First-principles data

NbCo2Zn [Fm-3m]; r2SCAN meta-GGA; shear elastic modulus 99 GPa; Young's modulus E 250 GPa